First-principles data

Within PBEsol+DMFT, an Ag-on-Ir substitution in MoIrCo2 (P4/mmm) (1 in 8) is found to have a largest lasting moment of a d shell in the paramagnet of 0.308 μB and a largest instantaneous moment of a d shell of 1.766 μB.